First-principles data

Compound  Space group  System  Method  Remark  Result
cubic zinc telluride (ZnTe)  F-43m  Ge_Zn defect, ground-state configuration in each charge state  HSE06  not checked against measurements  relaxation volume in charge state +2 with the Fermi level at the valence band maximum 14.8 Å3; defect relaxation volume in charge state +2 at EF = E_CBM 49.9 Å3; formation energy shift per percent of tensile biaxial (001) strain, q = +2, at EF = EV -41 meV/%; slope of defect formation energy vs. tensile strain, uniaxial stress along [110], charge +2, Fermi level at the valence band edge -20 meV/%
amorphous InGaZnO_x (In/Ga/Zn molar ratio 1/3/6)  -  O atom (bonded to 2 Ga and 1 Zn; 3.94 Å from the defect) at interstitial H (charge +1; as a hydroxyl; nearest metals Ga at 2.4 Å, Ga at 2.5 Å, Zn at 2.6 Å, Zn at 2.7 Å and Ga at 2.9 Å)  r2SCAN  such values missed their lab check; a learned potential made the glass  C_Q(¹⁷O) 5.12 MHz; quadrupole asymmetry parameter η 0.51
H3O⁺-assisted hydrolysis of GeH2(OH)–SiH3 (a cluster mimicking SiGe) at the Ge–Si bond in water  -  microsolvated by 3 additional H2O, c(etchant) = 1 mol/L, direct path without an adduct  ωB97M-V/SMD//B3LYP-D4  this method missed its lab check; probably too high, as the hydronium must stay beside the bond; ωB97M-V's barriers for Ge and SiGe are far above those from measured etch rates  ΔG‡ component at 25 °C from the electronic energy in vacuum 135.6 kJ/mol; continuum solvation component of the Gibbs free energy barrier at 25 °C 6.9 kJ/mol; ZPE correction to the activation free energy at 25 °C 0.4 kJ/mol; thermal contribution to the activation enthalpy (excluding zero-point energy) at 25 °C -5.3 kJ/mol; ΔG‡ − ΔH‡ at 25 °C (entropic term, −TΔS‡) 63.0 kJ/mol
α-In2Se3-type monolayer of Al2Se3 at the transition state of uniform reversal with its dipole like the polar form's  -  CN4 metal down, CN6 metal up, applied field D/ε0 normal to the layer, upward positive, frozen atoms  r2SCAN+rVV10  not checked against measurements  energy relative to the polar phase under an electric field of -2 V/nm 171.36 meV per 5-atom cell; energy relative to the polar phase under an electric field of -1 V/nm 158.09 meV per 5-atom cell; energy relative to the polar phase under an electric field of -0.4 V/nm 150.18 meV per 5-atom cell; energy relative to the polar phase under an electric field of 0 V/nm 144.93 meV per 5-atom cell; energy relative to the polar phase under an electric field of 0.4 V/nm 139.70 meV per 5-atom cell; energy relative to the polar phase under an electric field of 1 V/nm 131.88 meV per 5-atom cell
ZB indium(III) phosphide  -  N_P-Va_In, charge -2, spin 1/2, about Cs symmetry, nucleus: In with 4 P at 2.55 to 2.58 Å, 2.55 Å from the atom with the most spin  HSE06  the isotropic part lacks core polarization  principal ¹¹⁵In hyperfine coupling constant of smallest magnitude -97.9 MHz; indium-115 hyperfine tensor eigenvalue with the second-largest absolute value -98.3 MHz; largest-magnitude principal component of the indium-115 hyperfine interaction -104 MHz
HF2⁻-induced Si–O bond scission in Si(CH3)(OH)2–OSiH3 (low-k OSG cluster model) in aqueous solution  -  1 extra explicit H2O, 1 M etchant, associative mechanism  B3LYP-D4/C-PCM  this method missed its lab check; with so few waters the barrier may be far off  rise in G at 25 °C evaluated between the same two points as the ωB97M-V barrier 67.3 kJ/mol
2H-WSe2  P63/mmc  vacancy of Se, net spin 0 μB at charge 0 and 1 μB at charge -1  HSE06  -  acceptor ionization energy (0/-) 1.13 eV; acceptor level (0/-) below Ec 0.31 eV
gas-phase insertion Pt(MeCp)(CH3)3 + SiF2 → Pt(SiF2CH3)(MeCp)(CH3)2  -  -  ωB97M-V//ωB97X-D3(BJ)  this method missed its lab check on transition metals' reaction enthalpies  enthalpy change from reactants to products at 298 K -279.5 kJ/mol; ΔG_rxn (100 °C, 1 bar) -212.9 kJ/mol; ΔG_rxn (200 °C, 1 bar) -195.0 kJ/mol; ΔG_rxn (300 °C, 1 bar) -177.3 kJ/mol; ΔG_rxn (400 °C, 1 bar) -159.7 kJ/mol